Calculated properties

compound & space group & method & result \\
\hline
Cl$_{8}$CsFe$_{2}$Pb & P$\bar{1}$ & r²SCAN+U+rVV10 & Cs-site V$_{zz}$ 7.17 ×10²¹ V/m²; asymmetry parameter η of the Cs EFG tensor 0.85; Cs quadrupolar coupling magnitude 0.595 MHz; highest zero-field quadrupole resonance frequency of the Cs nuclei 0.118 MHz; Pb-site V$_{zz}$ 8.00 ×10²¹ V/m²; asymmetry parameter η of the Pb EFG tensor 0.94 \\
LiCrV(PO4)2F2 & P1 & r²SCAN+U & Li-site V$_{zz}$ -0.10 ×10²¹ V/m²; asymmetry parameter η of the Li EFG tensor 0.28; Li quadrupolar coupling magnitude 0.096 MHz; highest zero-field quadrupole resonance frequency of the Li nuclei 0.049 MHz; Cr-site V$_{zz}$ 5.04 ×10²¹ V/m²; asymmetry parameter η of the Cr EFG tensor 0.10 \\
Ba$_{3}$Cu$_{2}$Sb$_{4}$ & C2/m & r²SCAN+rVV10 & Cu-site V$_{zz}$ -4.89 ×10²¹ V/m²; asymmetry parameter η of the Cu EFG tensor 0.71; Cu quadrupolar coupling magnitude 26.0 MHz; highest zero-field quadrupole resonance frequency of the Cu nuclei 14.0 MHz \\
Ag$_{2}$AlGa & C2/c & r²SCAN & Ag-site V$_{zz}$ -1.49 ×10²¹ V/m²; asymmetry parameter η of the Ag EFG tensor 0.90; Ga-site V$_{zz}$ 4.19 ×10²¹ V/m²; asymmetry parameter η of the Ga EFG tensor 0.59; Ga quadrupolar coupling magnitude 17.3 MHz; highest zero-field quadrupole resonance frequency of the Ga nuclei 9.15 MHz \\
Bi$_{4}$GeLa$_{5}$ & I4/m & r²SCAN+rVV10 & Ge-site V$_{zz}$ 2.76 ×10²¹ V/m²; asymmetry parameter η of the Ge EFG tensor 0.00; Ge quadrupolar coupling magnitude 13.1 MHz; highest zero-field quadrupole resonance frequency of the Ge nuclei 2.18 MHz; Bi-site V$_{zz}$ 5.58 ×10²¹ V/m²; asymmetry parameter η of the Bi EFG tensor 0.06 \\
CeAc2CrO6 & Fm-3m, #225 & r²SCAN+U & Cr-site V$_{zz}$ 0.01 ×10²¹ V/m²; Ac-site V$_{zz}$ 0.02 ×10²¹ V/m²; O-site V$_{zz}$ -2.30 ×10²¹ V/m²; asymmetry parameter η of the O EFG tensor 0.02; O quadrupolar coupling magnitude 1.42 MHz; highest zero-field quadrupole resonance frequency of the O nuclei 0.427 MHz \\
Ag$_{2}$FeGeS$_{4}$ & I$\bar{4}$ & r²SCAN & Fe-site V$_{zz}$ 13.5 ×10²¹ V/m²; asymmetry parameter η of the Fe EFG tensor 0.01; Ge-site V$_{zz}$ -0.44 ×10²¹ V/m²; asymmetry parameter η of the Ge EFG tensor 0.08; Ge quadrupolar coupling magnitude 2.07 MHz; highest zero-field quadrupole resonance frequency of the Ge nuclei 0.344 MHz \\
CoEu$_{2}$O$_{14}$S$_{2}$Te$_{2}$ & P$\bar{1}$ & r²SCAN+U & Co-site V$_{zz}$ -10.7 ×10²¹ V/m²; asymmetry parameter η of the Co EFG tensor 0.77; Co quadrupolar coupling magnitude 109 MHz; highest zero-field quadrupole resonance frequency of the Co nuclei 21.8 MHz; Te-site V$_{zz}$ -48.2 ×10²¹ V/m²; asymmetry parameter η of the Te EFG tensor 0.15 \\
AuI$_{2}$K$_{5}$O$_{2}$ & Pbam & r²SCAN+rVV10 & O-site V$_{zz}$ 10.8 ×10²¹ V/m²; asymmetry parameter η of the O EFG tensor 0.03; O quadrupolar coupling magnitude 6.71 MHz; highest zero-field quadrupole resonance frequency of the O nuclei 2.01 MHz; I-site V$_{zz}$ 2.58 ×10²¹ V/m²; asymmetry parameter η of the I EFG tensor 0.08 \\
Ga$_{2}$In$_{2}$Pd$_{3}$ & Immm & r²SCAN & In-site V$_{zz}$ 10.4 ×10²¹ V/m²; asymmetry parameter η of the In EFG tensor 0.07; In quadrupolar coupling magnitude 194 MHz; highest zero-field quadrupole resonance frequency of the In nuclei 32.3 MHz; Ga-site V$_{zz}$ 7.99 ×10²¹ V/m²; asymmetry parameter η of the Ga EFG tensor 0.84 \\
CeRuSi$_{2}$ & P2$_{1}$/m & r²SCAN & Ru-site V$_{zz}$ -4.01 ×10²¹ V/m²; asymmetry parameter η of the Ru EFG tensor 0.23; Ru quadrupolar coupling magnitude 44.6 MHz; highest zero-field quadrupole resonance frequency of the Ru nuclei 13.3 MHz \\
InLaPdPt & P$\bar{6}$m2 & r²SCAN & Pd-site V$_{zz}$ 1.82 ×10²¹ V/m²; asymmetry parameter η of the Pd EFG tensor 0.00; Pd quadrupolar coupling magnitude 29.1 MHz; highest zero-field quadrupole resonance frequency of the Pd nuclei 8.74 MHz; In-site V$_{zz}$ 18.6 ×10²¹ V/m²; asymmetry parameter η of the In EFG tensor 0.00 \\
V2CrGe6 & C222 & r²SCAN & V-site V$_{zz}$ 0.77 ×10²¹ V/m²; asymmetry parameter η of the V EFG tensor 0.26; V quadrupolar coupling magnitude 0.964 MHz; highest zero-field quadrupole resonance frequency of the V nuclei 0.205 MHz; Cr-site V$_{zz}$ 0.52 ×10²¹ V/m²; asymmetry parameter η of the Cr EFG tensor 0.85 \\
LaPd2Pt3 & P6/mmm & r²SCAN & La-site V$_{zz}$ 9.34 ×10²¹ V/m²; asymmetry parameter η of the La EFG tensor 0.00; La quadrupolar coupling magnitude 46.5 MHz; highest zero-field quadrupole resonance frequency of the La nuclei 9.97 MHz; Pd-site V$_{zz}$ -7.39 ×10²¹ V/m²; asymmetry parameter η of the Pd EFG tensor 0.00 \\
HSTl & Cmcm & r²SCAN & Tl-site V$_{zz}$ 11.0 ×10²¹ V/m²; asymmetry parameter η of the Tl EFG tensor 0.10; H-site V$_{zz}$ 2.18 ×10²¹ V/m²; asymmetry parameter η of the H EFG tensor 0.02; H quadrupolar coupling magnitude 0.151 MHz; highest zero-field quadrupole resonance frequency of the H nuclei 0.114 MHz \\
C4H14Br4N2Pd & P21/c & r²SCAN+rVV10 & N-site V$_{zz}$ 1.35 ×10²¹ V/m²; asymmetry parameter η of the N EFG tensor 0.28; N quadrupolar coupling magnitude 0.665 MHz; highest zero-field quadrupole resonance frequency of the N nuclei 0.546 MHz \\